copper selenide (CuSe) [Pmmn]
functional: r2SCAN+rVV10
width of the clear window above the lowest plasmon: 0.00 eV
width of the hyperbolic range of photon energy: 1.48 eV
chroma C*: 22
lightness L*: 70
redness a*: -8
yellowness b*: 20

Li₆HgBi intermetallic [P6̄m2]
functional: r2SCAN+rVV10, for the best-conducting or the mean polarisation
remark: above a zero of ε1 at 1.92 eV that is too damped to count
energy of the lowest plasmon for the best-conducting or the mean polarisation: 10.80 eV